Calculated properties

| Compound | Space group | System | Theory | Remark | Result |
|---|---|---|---|---|---|
| ZnAlNOF6 | P3 | element: N, hole: whole | r²SCAN, with a whole hole | - | first inflection point of the N K-edge with a full core hole 401.7 eV; energy of the first absorption maximum at the nitrogen K edge in the full-core-hole (FCH) approximation 402.1 eV; full-core-hole (FCH) N 1s photoabsorption cross section at the lowest-energy peak 17.005 Mb; position of the nitrogen K-edge absorption maximum in the full core-hole (FCH) approximation 402.1 eV |
| La2Ti2O7 | P21 | - | DFT-r2SCAN | - | lattice contribution to the thermal conductivity at 300 K, maximized over direction (Boltzmann equation, r2SCAN functional) 2.36 W/m·K |
| CoGeNb2O8 | C2/m | - | r²SCAN+U | without LO-TO splitting | highest-frequency Γ mode without LO–TO splitting 832 cm^-1 |
| Zr3GeO8 | I-42m | - | DFT-HSE06 | - | theoretical VBM–CBM gap 5.73 eV |
| ErMnCo | Imma | double counting: fixed, bands: r2scan, kelvin: 600, wavelength: 5000 | r²SCAN+DMFT at 600 K with a fixed double counting, paramagnetic, from the conductivity under 0.5 eV | - | DMFT plasma energy from the partial conductivity sum rule with a cutoff of 0.5 eV 4.07 eV |
| Sr2HfZrSe2S4 | P21/c | - | r²SCANh | - | high-frequency relative permittivity 7.58; frequency of the softest optical mode at the Brillouin-zone center 30 cm^-1; highest Γ-point phonon frequency including LO–TO splitting 396 cm^-1 |
| Mo5N4 | R-3m | - | DFT-r2SCAN | - | calculated density 9.28 g cm⁻³; E_coh 5.72 eV per atom; DOS at the Fermi level 0.439 per eV per atom |
| TiNbO3N | P21/c | gap: HSE06, wavelength: 248, period: 100, width: 30, height: 150 | r²SCAN with the gap of HSE06, with independent particles | - | optical constant n of the film at a wavelength of 248 nm 3.15; Im(ñ) of the film at 248 nm 1.24 |
| Li2GeAs2 | Fdd2 | (111) slab | r²SCAN+rVV10 | - | surface energy γ 0.73 J/m^2 |
| PbSn3O8 | P2 | wavelength: 355, thickness: 2000, diameter: 50, bias: 3, gap: HSE06, bands: semilocal, shift: 0.6 | a photodiode's simulation (drift-diffusion from r²SCAN+rVV10 and HSE06, with an input set by hand) | with an input set by hand | photodiode cut-off frequency 10.13 GHz; quantum efficiency under 355 nm illumination 100 %; η × f_3dB 10.13 GHz; saturation current density J_sat 468.2 A/cm² |
| ZnIn2SnO6 | R3 | - | DFT-r2SCAN | - | volume 12.1 Å3/atom |
| Ca3Lu2Ta2Mo3O20 | C2/c | (010) slab | DFT-r2SCAN | - | surface energy γ 0.50 J/m^2 |